Simulation summary

Mn3Rh2Al3 (P-6m2) by PBE -> formation energy -0.33 eV per atom
YSbI6 (R3) by PBE+D3(BJ) -> formation energy -1.21 eV per atom
SnWS2Te2 (P3m1) by MACE-MPA-0 (machine-learned potential) (remark: doubtful: it includes the strain energy of another functional's geometry) -> formation energy -0.17 eV per atom
Mn5Cu3 (I4/mmm) by rSCAN (remark: not the ground state; doubtful: it includes the strain energy of another functional's geometry) -> formation energy 0.25 eV per atom
Ag3Hg3Sn2 (Pmm2) by PBE -> formation energy 0.09 eV per atom
AuMnSb (I-4m2) by WC (remark: doubtful: it includes the strain energy of another functional's geometry) -> formation energy 0.10 eV per atom
La3Ni5HfO14 (P321) by PBE+U -> formation energy -2.23 eV per atom
ScIn3B3 (R3m) by LDA (remark: doubtful: it includes the strain energy of another functional's geometry) -> formation energy 0.48 eV per atom
cubic K2SeBr6 (Fm-3m) by MACE-MPA-0 (machine-learned potential) -> formation energy -1.06 eV per atom
Na6ZnTl2 (C2/m) by PET-MAD-S 1.6 (machine-learned potential) (remark: doubtful) -> formation energy -0.11 eV per atom
ordered Sn0.5Ge0.5Te (Fd-3m) by r²SCAN -> formation energy -0.12 eV per atom
TaNbN2 (P-6m2) by revTPSS (remark: doubtful: it includes the strain energy of another functional's geometry) -> formation energy -1.17 eV per atom
Nb5P6 (P63/mcm) by PBE -> formation energy -0.71 eV per atom
Sr2CdFeO4 (I4/mmm) by PBEsol -> formation energy -1.95 eV per atom
SnGeO4 (P21/c) by PBE -> formation energy -1.60 eV per atom
TaWGe2 (R-3m) by PBE -> formation energy 0.50 eV per atom
ordered PbS0.5Se0.5 (R-3m), initial space group R-3m by PBEsol (remark: doubtful: it includes the strain energy of another functional's geometry) -> formation energy -0.54 eV per atom
Al3B5C (Amm2) by r²SCAN+D3(BJ) (remark: doubtful: it includes the strain energy of another functional's geometry) -> formation energy 0.13 eV per atom
alpha-calcium fluoride by PBE -> formation energy -3.91 eV per atom; vs observed: formation enthalpy -1219.6 kJ/mol (fluorite, 298 K)
silicon carbide (Pmm2) by PBE -> formation energy 0.47 eV per atom; vs observed: SiC (β, cubic, F-43m): formation enthalpy -65.3 kJ/mol (298 K)
Co4TiZrSi4 (C2/m) by MACE-MPA-0 (machine-learned potential) -> formation energy -0.73 eV per atom
ScGaAl2N4 (P4mm) by PET-OMat-S (machine-learned potential) -> formation energy -1.06 eV per atom
titanium orthosilicate (P321) by revTPSS (remark: doubtful: it includes the strain energy of another functional's geometry) -> formation energy -2.81 eV per atom
Ag2Cu3NiSn2 (Pm) by PBE -> formation energy 0.05 eV per atom